Simulation summary

Compound & Space group & System & Theory & Result \\
\hline
ScAcTeO₆ & P312 & +2% [0001] uniaxial strain & PBEsol+D3(BJ) & strain energy Es 1.905 meV/atom; stress along the uniaxial loading direction (positive for tension) 2.157 GPa \\
tetradymite (Bi₂Te₂S) & R3̄m & shear strain of +1.12% between the [11̄00] and [0001] directions & DFT-LDA & strain energy Es 0.303 meV/atom; shearing stress 0.293 GPa \\
ordered Mg₀.₇₅Hg₀.₂₅S & Cmmm & shear strain of +1.8% between the [100] and [010] directions & AM05 & strain energy Es 0.768 meV/atom; shearing stress 0.731 GPa \\
yttrium oxytelluride & I4/mmm & +1.6% [100] uniaxial strain & DFT-LDA & strain energy Es 2.530 meV/atom; stress along the uniaxial loading direction (positive for tension) 2.897 GPa \\
Zn₃S₂Te & P3m1 & (0001) plane strained biaxially by -1.5%, remaining dimensions unchanged & Stillinger-Weber (force field) & strain energy Es 9.747 meV/atom; average in-plane stress (tensile positive) -4.750 GPa \\
TiGeSi₂O₈ & Immm & under biaxial strain of -0.8% in the (001) plane & MACE-MPA-0 (machine-learned potential) & strain energy Es 2.685 meV/atom; average in-plane stress (tensile positive) -6.041 GPa \\
AlNiPtCo₂Si & I2₁2₁2₁ & under biaxial strain of -1.5% in the (100) plane & PET-OMAD-S (machine-learned potential) & strain energy Es 4.604 meV/atom; average in-plane stress (tensile positive) -3.752 GPa \\
CNH₆F & R3m & (0001) plane strained biaxially by +1.5%, remaining dimensions unchanged & DFT-LDA & strain energy Es 0.487 meV/atom; average in-plane stress (tensile positive) 1.315 GPa \\